DFT results

Co5 Ni1 (space group Cmmm) by PBEsol => lattice constant a 3.467 angstrom, b-axis length 10.33 angstrom, c-axis length 3.471 angstrom, mass per unit volume 9.442 g/cm3, mean nearest-neighbor separation 2.440 angstrom
Hf1 Si4 Ti2 W1 (space group Pmm2) by HISS (remark: without LO-TO splitting) => highest optical phonon frequency at Γ 454 cm^-1
Al4 Ge2 La3 (space group C2/m) by PBEsol => frequency of the lowest Γ-point optical mode (negative values denote imaginary frequencies) 72.62 cm^-1
Ag1 Al2 S4 (space group P-42m) by MACE-MPA-0 (machine-learned potential) => heat of formation -0.72 eV atom⁻¹
Cd1 Li2 Se2 Si1 Te2 (space group Fmm2) by PBEsol => average volume per atom 26.4 Å^3/atom
Al5 Co4 Mo1 (space group P4/mmm), (001) in-plane biaxial strain of +1.2% by r2SCAN+SOC => DOS near EF (about ±0.2 eV) 0.577 states/eV per atom, E_strained − E_unstrained 3.303 meV/atom, mean biaxial stress (tension positive) 3.736 GPa
Al4 Cd1 Ga2 La1 (space group P4/mmm) by TM => average volume per atom 20.1 Å^3/atom
ilmenite NiTiO3 (space group R-3) by WC (remark: not the ground state) => maximum spin magnetic moment on a single atom 1.514 μ_B [experimental value: ordered moment = 2.2 μB (trigonal, for Ni, 4.2 K)]